Formula & System & Theory & Remark & Parent-crystal ΔE vs. bulk monoclinic (P21/c) [meV per cation] \\
\hline
a free-standing (010) film of 2 cation layers cut from antipolar orthorhombic (Pbca) HfO2 & indexed on a 10.0 × 5.2 × 5.0 Å cell, bare & one-shot HSE06 on r2SCAN+rVV10 orbitals and geometries & not checked against measurements & 56.9 \\
c-ZrO$_2$ (110) slab in vacuum (Fm-3m, 3 cation layers) & bare, held to its symmetry & PBEsol on r2SCAN+rVV10 geometries & not checked against measurements & 143.3 \\
unsupported (101) nanosheet comprising 5 cationic layers of t-Hf$_{0.5}$Zr$_{0.5}$O$_2$ (P42/nmc) & indexed on a 3.6 × 3.6 × 5.2 Å cell, Hf and Zr in alternate planes, with 3 H2O taken up on each face per 45 Å² cell & PBEsol on r2SCAN+rVV10 geometries & not checked against measurements & 106.6 \\